Computed values

1. gas-phase dissociative ionization e⁻ + MgCp(OtBu) → MgCp + OtBu⁺ (rearranged) + 2 e⁻: PBE0-D3(BJ)//ωB97X-D3(BJ) (remark: not checked against measurements) thermochemical onset at 0 K 9.81 eV
2. TiN(100) with one Ti at 2.2 Å depth replaced by Mn: rev-vdW-DF2 vertical offset of Mn above the highest atoms of the clean substrate -2.20 Å, displacement Δr of Mn from its nominal lattice site 0.00 Å, nearest Mn–N separation 2.09 Å, nearest Mn–Ti separation 2.91 Å, net Bader charge of Mn 1.15 e, slab magnetic moment change 3.6 μ_B
3. amorphous In-Ga mixed oxide with a molar In-to-Ga ratio of 2:1, O atom (bonded to 2 In and 1 Ga; to 3 In and 1 Ga without the defect; 2.30 Å from the defect) at an O vacancy (charge 0; the missing O was bonded to 4 In; nearest metals In at 1.8 Å, In at 2.1 Å, In at 2.3 Å, In at 2.7 Å and Ga at 3.7 Å): r2SCAN meta-GGA (remark: such values missed their lab check; a learned potential made the glass) electric quadrupole coupling constant C_Q of the O-17 nucleus 5.04 MHz, η (EFG) 0.13
4. β-Ga2O3 (C2/m), N on O's site next to S on O's site, charge 0, spin 1/2, on the O site with 3 Ga at a mean 1.91 Å and the O site with 3 Ga at a mean 1.87 Å, about C1 symmetry, nucleus: S with 3 Ga at 2.19 to 2.28 Å, part of the defect, 3.21 Å from the atom with the most spin: PBEsol on HSE06 geometries (remark: this charge is never the stable one; the sign means little, as η is near 1) ³³S NQCC 7.23 MHz
5. gas-phase proton-transfer reaction BI₂CH₃ + HI → BI₃ + CH₄: PW6B95-D3(BJ)//ωB97X-D3(BJ) (remark: the same calculation in ωB97M-V missed its lab check on activation energies) ΔH‡(298 K) relative to separated reactants on the singlet surface 107.7 kJ/mol
6. amorphous indium gallium zinc oxide with an atomic ratio of In:Ga:Zn = 3:1:1, In atom (bonded to 5 O; 3.69 Å from the defect) at an O vacancy holding one H (charge -1; as H on metal; the missing O was bonded to 2 In and 2 Zn; nearest metals Zn at 1.9 Å, In at 2.2 Å, In at 2.3 Å, Zn at 2.3 Å and Zn at 3.0 Å): r2SCAN meta-GGA (remark: such values missed their lab check, which had only other elements; a learned potential made the glass; it may ionize in a larger cell; metals trap two of the electrons, and in HSE06 such forms are almost never as stable as charge +1) ¹¹⁵In quadrupole coupling C_Q (eQV_zz/h) 148 MHz, η (EFG) 0.38
7. a-SiC:H (42 at.% H, Si₄₀C₄₄H₆₀), reaction Si-H + CH3OH → Si-OCH3 + H2 of one molecule with one Si-H bond, at one 1.48 Å bond picked as typical, with the attacked Si bonded to 1 H and 3 C, and the leaving H to 1 Si: rev-vdW-DF2 on r2SCAN+rVV10 geometries (remark: the same calculation in r2SCAN+rVV10 missed its lab check on reaction energies; the glass is a bond-switching model) E_products − E_reactants (free molecule and empty glass as reactants, byproduct removed to the gas phase) 0.14 eV
8. Si(100)(2×1) with 0.5 ML NH₂ and 0.5 ML H paired on each dimer, with NH₂ confined to one side of the row, C atom (bonded to 2 H, C and Ga; one of 3 alike) of intact adsorbed GaEt3, coverage 0.85 per nm²: PBEsol ΔSCF on r2SCAN+rVV10 geometries (remark: not checked against measurements) CLS of C 1s relative to C bonded to 2 H, C and Ga in triethylgallium vapour -2.08 eV
9. amorphous In-Zn mixed oxide with a molar In-to-Zn ratio of 1:1, Zn atom (bonded to 4 O; 3.99 Å from the defect) at interstitial H (charge -1; as a hydroxyl; nearest metals Zn at 2.4 Å, Zn at 2.5 Å, Zn at 2.6 Å, Zn at 2.8 Å and In at 3.3 Å): r2SCAN meta-GGA (remark: such values missed their lab check; a learned potential made the glass; it may ionize in a larger cell; metals trap two of the electrons, and in HSE06 such forms are almost never as stable as charge +1) ⁶⁷Zn quadrupole coupling constant (C_Q) 36.2 MHz, η (EFG) 0.36
10. NbB₂ (niobium diboride) (#191), H trapped at a vacancy of B, H next to 1 B, including the vacancy's formation, H taken from H2 gas, removed B referred to the pure element: r2SCAN+rVV10 on rescaled r2SCAN geometries (remark: not checked against measurements; the real crystal is probably full of vacancies, unlike this ideal one) E_sol (no ZPE) 1.00 eV, energy of dissolution (r2SCAN ZPVE included) 1.07 eV
11. single Cu adatom at an A step (with a square microfacet) of Zn(0001): GGA-PBEsol (remark: the same calculation in r2SCAN+rVV10 missed its lab check on metal adatoms; the adatom is metastable, as it's lower once it enters or rearranges the surface) adsorption energy at the step foot, relative to the free atom (negative = bound) -3.545 eV
12. am-InGaZnO₄, 16 O atoms (those within 4 Å of the defect) at an O vacancy with one H 2.3 Å away (charge -1; as H on metal; the missing O was bonded to 1 In and 2 Ga; the metals nearest to the vacant site are Ga at 1.5 Å, Zn at 1.6 Å, Zn at 2.3 Å, Ga at 2.5 Å and Ga at 3.0 Å): r2SCAN meta-GGA (remark: not checked against measurements; a learned potential made the glass; metals trap two of the electrons, and in HSE06 such forms are almost never as stable as charge +1; without the cell's charged background, about 0.2 eV higher per unit of positive charge) initial-state contribution to the mean oxygen 1s binding-energy shift from the same atoms in the absence of the defect 0.04 eV
13. Rh(PF3) adsorbed on Si-terminated MnP-type RhSi(011) (axes b < a < c) precovered with 15.2 Si per nm², 1.58 nm² cell: optB88-vdW//rev-vdW-DF2 (remark: the same calculation in rev-vdW-DF2 missed its lab check on clean surfaces) formation energy referenced to solid Rh and gas-phase HF, PH₃ and H₂ -3.89 eV, coverage-induced change in adsorption energy from the clean surface (positive if weaker) -1.14 eV
14. (426̄3) TB in TaN (WC structure): LAK + Landauer transport (remark: the same calculation in r2SCAN missed its lab check on pure metals' clean boundaries; a lower structure may exist; sensitive to the cell, as the crystal has few channels) RA product 188 fΩ m², mean reflection coefficient for electrons 83.7 %, ballistic Landauer conductance per unit area 0.004445 ×10¹⁵ S/m²
15. α-cristobalite SiO2(101) with 4.9 single silanols per nm², then modified (added HCl: 2.5 per nm²), recoil ejection of H3O from the surface, kick along the outward normal to the group H3O as a whole, which has no covalent bonds to the surface and whose O lies 0.99 Å below the highest atom, 1.63 nm² cell at 0 K, one trajectory after a recoil of 1.678 eV, the departing fragment being the kicked atoms with any ligands that hung on them, less any that have broken away: r2SCAN molecular dynamics (remark: may be off, as the trajectory didn't conserve energy well) restoring force acting on the outgoing fragment, t = 13.3 fs 0.46 eV/Å, restoring force acting on the outgoing fragment, t = 26.8 fs 0.47 eV/Å, restoring force acting on the outgoing fragment, t = 40.48 fs 0.63 eV/Å, restoring force acting on the outgoing fragment, t = 57.08 fs 0.33 eV/Å, restoring force acting on the outgoing fragment, t = 76.22 fs 0.95 eV/Å, restoring force acting on the outgoing fragment, t = 96.54 fs 0.01 eV/Å
16. bare Cu(111), Cl atom (bonded to W, and to 2 Cu of the surface; one of 2 alike) of intact adsorbed WCl5, coverage 1.14 per nm²: r2SCAN ΔSCF on r2SCAN+rVV10 geometries (remark: not checked against measurements; may be in another magnetic state) BE(Cl 2p3/2) + Φ(adsorbate-free surface) − BE(Cl 2p3/2, Cl bonded to H in HCl gas) -4.71 eV, Cl 2p3/2 BE shift, initial-state part (adsorbate-free surface WF added, reference: Cl bonded to H in gas-phase HCl) 0.50 eV, electronic relaxation part of the work-function-corrected chlorine 2p3/2 XPS shift vs. Cl attached to H in HCl vapour (Φ of the adsorbate-free surface added) -5.21 eV
17. wurtzite AlN co-doped with Sr (12.5% of cation sites) and Hf (12.5% of cation sites), stress-free, one quasi-random Al36Sr6Hf6N48 cell: r2SCAN+rVV10 density 4.686 g/cm3, effective polar optical phonon frequency in the plane normal to c 553 cm-1, effective polar phonon frequency parallel to c 502 cm-1
18. [Sc(C₂O₄)(OH)(H₂O)₄] in water, pentagonal bipyramidal, singlet, ligand bound by 2 carboxyl O; ligand, in any protonation state: oxalate: B3LYP-D4/C-PCM with no outer waters Sc–O(carboxyl) distance 2.159 Å, Sc–O(hydroxide) bond distance 1.953 Å, shortest Sc–OH2 bond length 2.258 Å, greatest scandium–oxygen bond length to an aqua ligand 2.314 Å
19. 4H-carborundum, Be_Si, 4H polytype, charge 0, spin 1, on the hexagonal site of Si, about Cs symmetry, nucleus: C with 3 Si at 1.87 Å and 1 Be at 2.07 Å, with the most spin, mean of 2 alike: PBEsol on HSE06 geometries ¹³C isotropic hyperfine parameter a_iso 16.1 MHz, dipolar part of the ¹³C hyperfine interaction, (A∥ − A_iso)/2 12.5 MHz, net unpaired spin inside the atomic Voronoi polyhedron 0.296 electrons
20. Be-substituted rocksalt SrO (4 Be_Sr per 16-f.u. cell), one quasi-random cell, stress-free, space group P1: GGA-PBEsol (remark: not checked against measurements) calculated energy band gap 3.39 eV
21. Al(C₂H₅)F adsorbed on the Al/Ru-terminated RuAl(110) surface: r2SCAN+rVV10//rev-vdW-DF2 (remark: the same calculation in rev-vdW-DF2 missed its lab check; the slab's lower magnetic state isn't used) formation energy referenced to solid Al and gas-phase CH₄, HF and H₂ -1.76 eV
22. pristine α-Al₂O₃(11̄02), ordered monolayer of the phosphonic acid C8H19O3P (R-PO(OH)2 → RPO3H* + H*, R = octyl, H* on a surface anion): BEEF-vdW on rev-vdW-DF2 geometries (remark: this kind of calculation missed its lab check; at one density or more, protons moved, so the layer isn't quite the equation's product) grafting density that minimizes the energy per molecule (candidates 2.74 and 4.11) 2.74 molecules/nm²
23. reaction Al(EtCp)Cl2* → AlCl2* + (EtCp)* on Al-terminated NiAl(100): harmonic transition-state theory on RPBE//rev-vdW-DF2 log10 of the reverse reaction rate per site in s⁻¹ at unit coverages and 300 °C 6.5, log10 of the reactive sticking probability at 300 °C 0.0
24. SiO₂/Si₀.₅Ge₀.₅(001) interface with the Si₀.₅Ge₀.₅ strained to Si, Si dangling bond (backed by two Si and one Ge, a centre of the Pb family) near the interface, 0.9 Å into the Si0.5Ge0.5 from interface 1, total charge 0, reaction: Si-H → bare Si + H in a nearby bond: HSE06 hybrid DFT (remark: one path at one site in one model; more than one step, with one saddle converged; this method missed its lab check) forward barrier height 2.57 eV
25. zircon-type hafnium(IV) silicate, (B_Si + Ti_Hf) complex, in its lowest form at each charge: HSE06 hybrid DFT (remark: the pair may not be bound; the supercell may bias an open shell's anisotropy; not checked against measurements) slope of defect formation energy vs. (001) biaxial tensile strain, charge state -2, Fermi level at VBM 73 meV/%, strain sensitivity of the defect formation energy under [100] uniaxial tensile stress, signed minimum over orientations (q = -2, Fermi level at VBM) 28 meV/%, max ∂E_form/∂ε for [100] uniaxial stress, tension positive, maximum taken over orientations, charge state q = -2, εF = VBM 41 meV/%
26. p-OSG (SiCOH) with 2 CH3 per 3 Si (cell composition Si₂₇C₁₈O₄₅H₅₄), reaction Si-CH3 + HBr → Si-Br + CH4 of one molecule with one Si-CH3 bond, at one 1.84 Å bond picked for a low transition state, with the attacked Si bonded to 3 O and 1 C, and the leaving C to 3 H and 1 Si at angles of 111°, 111° and 111° to the bond: transition-state theory on r2SCAN+rVV10 (remark: not checked against measurements; the glass is a bond-switching model; may be several orders of magnitude too high; no tunnelling or back reaction) log10 of the reaction rate constant k in s⁻¹ at 25 °C, starting from the molecular precursor state beside the bond -16.8, log₁₀ of the pseudo-first-order rate constant per bond in s⁻¹, in equilibrium with gas at 1 bar and 25 °C -17.7
27. amorphous Ta3N5, reaction Ta-N + H2 → Ta-H + H-N of one molecule with one Ta-N bond, at one 2.01 Å bond picked as typical, with the attacked Ta bonded to 6 N, and the leaving N to 4 Ta at angles of 87°, 94° and 152° to the bond: r2SCAN+rVV10 (remark: this method missed its lab check on reaction energies; a learned potential made the glass; other bonds change too; the search is unsure in glasses with a metal; the attacked bond doesn't fully break) reaction energy ΔE referenced to the isolated molecule and the bare glass, negative if favorable 1.15 eV
28. γ-InSe:As (R3m) with 3.12% of Se replaced by As (5.3 × 10^20 cm^-3), bulk layered crystal, periodic array of neutral dopants, site beside 3 In (in its layer's lower half, along z), at the undoped r2SCAN+rVV10 lattice, site symmetry 3m, no spin-orbit coupling: HSE06 on r2SCAN+rVV10 geometries (remark: this method missed its lab check; another form is close in energy, and other methods may prefer it; the mass is rough, as the band is strongly mixed) optical m* for p-type carriers 0.528 m_e, bare free-carrier plasmon energy 1.18 eV
29. reactant complex of the gas-phase protolysis Ni(acac)2 + HCOOH → Ni(HCOO)(acac) + Hacac, triplet; Hacac: acetylacetone (enol), acac: acetylacetonate: ωB97X-V total Hirshfeld charge of the reactant 1 fragment -0.03 e, integrated spin density on the atoms of reactant 1 1.97
30. Al(CH₃)I₂* → Al(CH₃)I* + I* step on the (101) face of Al/Cu-terminated θ-CuAl₂: optB88-vdW//rev-vdW-DF2 (remark: the same calculation in rev-vdW-DF2 missed its lab check; the saddle has no imaginary mode on a rigid slab; the saddle is mainly another motion than the bond's breaking) activation energy from the adsorbed reactant 0.00 eV, transition-state energy referenced to the vapor-phase reactant -1.71 eV
31. a single Ga adatom on monolayer h-BN: transition-state theory on rev-vdW-DF2 with r2SCAN+rVV10's prefactor (remark: the same calculation in r2SCAN+rVV10 missed its lab check on barriers; only a scale, as the barrier is under 3 kT) k_hop per path along the easiest direction (T = 25 °C) 3.5e+11 s⁻¹, k_hop per path along the easiest direction (T = 100 °C) 4.1e+11 s⁻¹, k_hop per path along the easiest direction (T = 250 °C) 4.9e+11 s⁻¹, k_hop per path along the easiest direction (T = 400 °C) 5.4e+11 s⁻¹
32. AlF₂I on aluminum-terminated D0₂₃-structured ZrAl₃(110): detailed balance with unit sticking on RPBE//rev-vdW-DF2 (remark: the same calculation in rev-vdW-DF2 missed its lab check on binding energies) log10 of the rate constant for desorption in s⁻¹ at 200 °C 0.1, log10 of the rate constant for desorption in s⁻¹ at 300 °C 3.1, log10 of the rate constant for desorption in s⁻¹ at 400 °C 5.2